Task: estimate the r²SCAN + Boltzmann transport with a constant relaxation time result for RhSi (space group P21/c) (r²SCAN geometry, a < b < c setting) (remark: this method missed its lab check on Hall coefficients for a constant mean free path).
Answer: ordinary R_H at 295 K (low-field limit, directional average, negative if electron-like) 18.2 ×10⁻¹⁰ m³/C

Task: estimate the RPBE result for Si migration by the vacancy mechanism in Cu (space group Fm-3m) (path: the lowest for long-range travel, on Cu's site, paired with a vacancy of Cu) (remark: a rival form or path lies close; the same calculation in PBEsol missed its lab check).
Answer: lowest eigenvalue of the saddle-point elastic dipole tensor relative to the orientation-averaged ground state (positive for lattice expansion) -1.0 eV, middle principal value of the elastic dipole difference between the transition state and the orientational average of the ground state, positive for expansion 1.2 eV and max. principal value of the migration dipole tensor, transition state minus orientational average of the ground state (> 0 for expansion) 4.7 eV

Q: What does r²SCAN+rVV10 give for a single Cr atom on free-standing graphene with a V_C monovacancy, 4% biaxial tensile strain (saddle-point geometry for through-sheet diffusion)?
A: The vertical distance from the sheet midplane is 0.00 Å, the Bader charge on the Cr atom is 1.19 e, the local magnetic moment on the Cr atom from Hirshfeld partitioning is 2.51 μB, the total spin magnetic moment is 2 μB, the minimum Cr–C distance is 1.79 Å and the sheet deformation energy is 0.57 eV.

Task: estimate the r²SCAN result for an O atom (bonded to 4 In; 3.82 Å from the defect) at interstitial H (charge +1; as a hydroxyl; nearest metals In at 2.6 Å, Zn at 2.6 Å, In at 2.7 Å, In at 3.1 Å and In at 3.2 Å) in amorphous ternary oxide containing indium and zinc in a mole ratio of 2 to 1 (remark: not checked against measurements; a learned potential made the glass; includes a lasting rearrangement of the glass; without the cell's charged background, about 0.2 eV higher per unit of positive charge; with the core hole its sign may differ).
Answer: initial-state contribution to the O 1s binding energy shift from the average over O atoms in the defect-free film 0.27 eV and O 1s binding energy shift without final-state effects, relative to the same atom in the absence of the defect -0.01 eV

Task: estimate the LAK on r²SCAN geometries result for an O atom (neighbours Ga at 1.84 Å (which has 4 O), In at 2.12 Å (5 O), In at 2.30 Å (5 O); 2.86 Å from the defect) at an O vacancy (charge +1; the missing O was bonded to 2 In, 1 Ga and 1 Zn; nearest metals In at 1.7 Å, Ga at 1.8 Å, Zn at 2.6 Å, In at 2.6 Å and Ga at 3.7 Å) in amorphous indium gallium zinc oxide with an atomic ratio of In:Ga:Zn = 1:3:2 (remark: not checked against measurements; a learned potential made the glass; this form is never the stable one in HSE06).
Answer: ¹⁷O Fermi contact term -37.1 MHz, ¹⁷O hyperfine principal value (smallest in magnitude) -26.3 MHz, principal value of A(¹⁷O) with the second-largest magnitude -26.9 MHz and largest-magnitude ¹⁷O A-tensor principal component -58.2 MHz

Q: What does B3LYP-D4/C-PCM give for the third transition state in the aqueous oxidation of the Ge-Si bond of Ge(SiH3)2(OH)-SiH3 (a cluster model of SiGe) by H2O2 (3 further explicit waters, etchant at 1 mol/L, multistep oxidation; at this point: Ge-O forms, O-O breaks and 2 H transfers)?
A: The Ge(central)–Si(leaving) bond length is 3.027 Å, the abs(ν_imag) is 422 cm⁻¹, the forming Ge–O bond distance is 2.570 Å and the angle between the incoming and leaving groups at the reaction center is 34 deg.

Q: What does DD-RSH-CAM give for Ta on Si's site in Si2ON2 (space group Cmc21) (remark: this method missed its lab check on levels)?
A: The ZPL energy for hole capture by the 0 charge state is 4.66 eV, the lattice reorganization energy λ (h⁺ capture, initial q = 0) is 1.01 eV, the average phonon energy for hole capture in charge state 0 is 105 meV, the HR factor S, lower limit (h⁺ capture, charge state 0) is 9.6, the classical NMP hole-capture barrier (initial charge state 0) is 3.32 eV and the PL band maximum ħω_max for radiative capture of a VBM hole in charge state 0 is 3.65 eV.

Q: What does PBE0-D3(BJ) on r²SCAN+rVV10 geometries give for the reaction Si-N + HF → Si-F + H-N of one molecule with one Si-N bond in hydrogenated amorphous silicon carbonitride (SiCN:H) with 39% H (modelled as Si36N22C28H54) (at one 1.79 Å bond picked for a low product, with the attacked Si bonded to 4 N, and the leaving N to 3 Si at angles of 112° and 127° to the bond) (remark: the glass is a bond-switching model; the molecule splits at another bond first)?
A: The theoretical supercell band gap at Γ in the product state is 5.49 eV.

Task: estimate the r²SCAN+rVV10 result for the reaction Ru(chd)(CO)3 → Ru(chd)(CO)2* + CO (neutral ligand's displacement; chd = 1,3-cyclohexadiene) on hydroxylated monoclinic HfO2(-111), with 2.3 terminal OH and 2.3 bridging OH per nm² (1.31 nm² cell) (remark: not checked against measurements).
Answer: E_ads before reaction (negative = bound) -1.04 eV, ΔE_rxn from the separated reactants to the separated products 0.25 eV, reaction energy at the most stable site found, from separated reactants to separated products 0.16 eV, ΔE_rxn from the separated reactants to the adsorbed products, prior to desorption -0.05 eV and energy of desorption of the gaseous product 0.29 eV

Q: What does HSE06 on r²SCAN geometries give for interstitial silicon at the basal 30° Shockley partial with an carbon core in SiC (space group P63mc) (4H polytype, Burgers vector 1/3⟨1-100⟩, line along ⟨11-20⟩, glide plane (0001), core structure: glide set, with its core atoms paired along the line, one defect per 12.3 Å of line) (remark: the same calculation in r2SCAN missed its lab check in Si; the core shifts or is rebuilt, so it depends on the defects' spacing)?
A: The segregation energy to the dislocation with E_F at VBM + 0.46 eV, sign chosen so that positive means attraction is 5.06 eV and the segregation energy to the dislocation with E_F at VBM + 2.39 eV, sign chosen so that positive means attraction is 6.93 eV.

Q: What does harmonic transition-state theory on optB88-vdW//rev-vdW-DF2 give for loss of one Cl from SiCl2OC(CH3)(CHC(CH3)(O))* to form SiClOC(CH3)(CHC(CH3)(O))* and Cl* on mixed Ni/Si-terminated NiSi(111) (remark: the same calculation in rev-vdW-DF2 missed its lab check on barriers; the surface itself rearranges)?
A: The log10 of the forward rate constant in s⁻¹ at 200 °C is 5.7, the log10 of the forward rate constant in s⁻¹ at 300 °C is 6.9, the log10 of the forward rate constant in s⁻¹ at 400 °C is 7.8 and the 300 °C reverse rate constant per site at unit coverages, log10(k/s⁻¹) is 4.8.

Q: What does CCSD(T)//ωB97X-D3(BJ) give for the gas-phase dissociative ionization e⁻ + InHMeCl → InHCl + CH3⁺ + 2 e⁻ (remark: not checked against measurements)?
A: The reaction threshold energy from thermochemistry at 0 K is 12.51 eV.